Simulation summary

Ga2TeSe, sheet, -0.5% biaxial strain in its plane
functional: HSE06
remark: doubtful
ionisation energy: 5.97 eV

Hf2Zr4CN5 in P3m1
functional: LDA
electronic density of states near the Fermi level (within about 0.4 eV): 0.290 states/eV per atom

ordered In0.5Al0.5As0.5Sb0.5 in R3m
functional: GGA-PBE
lowest zone-center optical phonon frequency (negative if imaginary): 45.84 cm-1

Sr3ZrTi2O9 in P4/mmm
functional: PET-OMAD-S (machine-learned potential)
volume per atom: 12.6 Å³/atom